Calculated properties

K2ZrTeO6 [R3] by r²SCAN => volume 15.7 Å³ per atom
CePdSi3 [I4mm, tetragonal] by r²SCAN => volume 17.9 Å³ per atom
Ce2H(NH2)N2 [Pm, monoclinic] by r2SCAN+rVV10 => volume 11.9 Å³ per atom
Hf5Ge3Si [P63/mcm, hexagonal] by r²SCAN => volume 18.1 Å³ per atom